We ran r2SCAN meta-GGA on BaYSe2H (space group P4/mmm, #123) (with the lattice vectors of BaYSe2F) and found that its shear modulus (Hill average) is 29.43 GPa, its Young's modulus (Hill average) is 72.98 GPa, its elastic constant C11 is 120.7 GPa, its elastic constant C12 is 29.46 GPa and its elastic constant C13 is 12.27 GPa.

We ran SevenNet-0 (machine-learned potential) on NbWCo9Cu (space group R3m, #160) and found that its shear modulus (Hill average) is 53.64 GPa, its Young's modulus (Hill average) is 147.9 GPa, its elastic constant C11 is 295.0 GPa, its elastic constant C12 is 192.8 GPa, its elastic constant C13 is 143.8 GPa and its elastic constant C33 is 282.4 GPa.

We ran SevenNet-l3i5 (machine-learned potential) on Ba3Fe2GeO9 (space group P-3m1, #164) and found that its shear modulus (Hill average) is 43.45 GPa, its Young's modulus (Hill average) is 116.1 GPa, its elastic constant C11 is 202.9 GPa, its elastic constant C12 is 87.96 GPa, its elastic constant C13 is 66.69 GPa and its elastic constant C33 is 215.8 GPa.

We ran MACE-MPA-0 (machine-learned potential) on Sc2ZnCoGa4 (space group Amm2) and found that its shear modulus (Hill average) is 55.87 GPa, its Young's modulus (Hill average) is 139.9 GPa, its Poisson's ratio (Hill average) is 0.252, its longitudinal speed of sound in a polycrystal is 5.154 km/s, its transverse speed of sound in a polycrystal is 2.969 km/s and its elastic Debye temperature is 388.3 K.